formula  space group  system  functional  transverse strain (perpendicular to the load and to [2-1-10], at 1% tensile strain) [%]  transverse strain (perpendicular to the load and to [2-1-10], at 2.5% tensile strain) [%]  transverse strain (perpendicular to the load and to [2-1-10], at 5% tensile strain) [%]  transverse strain (perpendicular to the load and to [2-1-10], at 7.5% tensile strain) [%]  transverse strain (perpendicular to the load and to [2-1-10], at 10% tensile strain) [%]  transverse strain (perpendicular to the load and to [2-1-10], at 12.5% tensile strain) [%]
AlN  #186  ordered alloy with gallium at a site fraction x = 1/8 on the aluminum sublattice, wurtzite structure, neutral Al7GaN8 cell of symmetry P3m1, in tension along [0001], other stresses relaxed  r²SCAN  -0.2  -0.4  -0.8  -1.0  -1.2  -1.3